With GGA-PBEsol, we obtain for Sr4TeSe3 (space group P4/mmm, No. 123) an E_f of -1.97 eV atom⁻¹.
Calculations on Al3NP2 (space group P63mc, No. 186) with PET-MAD-S 1.6 (machine-learned potential) yield an E_f of -0.71 eV atom⁻¹.